LAK on r2SCAN geometries gives an O atom (bonded to 1 In and 2 Ga; 2.65 Å from the defect) at an O vacancy holding two H (charge +2; as one H on metal and a hydroxyl; the missing O was bonded to 2 In and 1 Zn; nearest metals In at 2.1 Å, Zn at 2.1 Å, In at 2.2 Å, Ga at 2.9 Å and Zn at 3.4 Å) in a-InGaZnO4 (cooling rate 3 K/ps) (remark: such values missed their lab check; a learned potential made the glass) a ¹⁷O quadrupolar coupling constant C_Q of 4.16 MHz.